First-principles data

KHPO3F [P21] by DFT (r2SCAN) → E_above_hull 0.0 meV atom⁻¹, cohesive energy 4.56 eV per atom, theoretical density 2.37 g cm⁻³
Ca$_2$CuGe$_6$ [Amm2, no. 38] by DFT (r2SCAN) → width of the hyperbolic frequency range 0.29 eV, avg. Im ε$_{inter}$ for λ from 800 to 2500 nm 34
AgCrP$_2$Se$_6$ [C2, no. 5] by r2SCAN+rVV10 → 11 component of the elastic stiffness tensor in Voigt notation 95.6 GPa, 12 component of the elastic stiffness tensor in Voigt notation 37.8 GPa, 13 component of the elastic stiffness tensor in Voigt notation 8.0 GPa, 22 component of the elastic stiffness tensor in Voigt notation 96.9 GPa, 23 component of the elastic stiffness tensor in Voigt notation 8.9 GPa, 33 component of the elastic stiffness tensor in Voigt notation 33.0 GPa
Ir3Ge4 [Pnma] by DFT (r2SCAN) → mean Bader basin volume V$_{Bader}$ of Ir 19.3 Å³, mean Bader basin volume V$_{Bader}$ of Ge 13.4 Å³
As$_2$LiO$_7$Sc [C2, no. 5] by r2SCAN shifted to the HSE06 gap → direct-transition absorption onset at α = 1 × 10⁴ cm⁻¹ 6.05 eV, theoretical energy difference ΔE (absorption onset minus band gap) 0.15 eV, direct-transition absorption onset at α = 10 × 10⁴ cm⁻¹ 6.72 eV, α$_{dir}$(589 nm) 0.00 per μm, theoretical maximum power conversion efficiency of a 0.5 μm thick solar cell from direct absorption 0.0 %
BRbSe$_3$Tl$_2$ [P2$_1$/m, no. 11] by r2SCAN+rVV10 → mean Bader basin volume V$_{Bader}$ of Rb 26.9 Å³, mean Bader basin volume V$_{Bader}$ of Tl 31.8 Å³, mean Bader basin volume V$_{Bader}$ of B 7.6 Å³, mean Bader basin volume V$_{Bader}$ of Se 33.6 Å³
Br$_2$ClNY$_2$ [C2/m, no. 12] by r2SCAN + spin-orbit coupling → valence-band spin splitting 0.00 meV, coefficient α of the SOC-induced valence-band spin splitting 0.00 eV Å, conduction band spin-splitting energy 0.00 meV, CB spin-splitting coefficient α 0.00 eV Å
lutetium pyrosilicate [P4$_3$2$_1$2, no. 96] by DFT (r2SCAN) → energy spacing of the two uppermost valence bands 0.00 eV
N$_6$PuSr$_3$Th$_2$ [C2/m, no. 12] by DFT (r2SCAN) → m$_e$* 1.80 m₀
Pd5PtAu2 [Pbam] by DFT (r2SCAN) → interband imaginary permittivity ε″ at 0.5 eV 78, interband imaginary permittivity ε″ at 0.75 eV 51, interband imaginary permittivity ε″ at 1 eV 38, interband imaginary permittivity ε″ at 1.25 eV 31, interband imaginary permittivity ε″ at 1.5 eV 26, interband imaginary permittivity ε″ at 2 eV 17
ZrRhGe2 [Pbam] by DFT (r2SCAN) → real part of the dielectric function at 633 nm 7.6, imaginary dielectric function ε$_2$(633 nm) 19
Al$_2$ScTi$_2$ [P4/mbm, no. 127] by DFT (r2SCAN) → DOS at E$_F$ 1.20 per eV per atom